DFT results

When a top In atom (originally bonded to 6 F) carrying 2 PEt3 on InF₃(011̄2) facet (1.17 nm² cell) is calculated with r2SCAN+rVV10 (remark: a state may be metastable; crowded by its periodic images), the q_Bader(In) is 1.77 e, the total net charge on the ligands (Bader) is 0.75 e, the Δz(In), outward positive is 3.06 Å, the shortest In–surface bond length is 2.12 Å and the remaining surface coordination of the In atom, ligands excluded is 3. We ran r²SCAN on In on the Zn site (InZn) in ordered ZnSe₀.₂₅S₀.₇₅ (P4̄3m) (an ordered alloy) (remark: this charge state isn't settled) and found that its net atomic charge of In from Bader analysis, defect charge state +1 is 1.32 e and its net atomic charge of In from Bader analysis, defect charge state -1 is 0.64 e.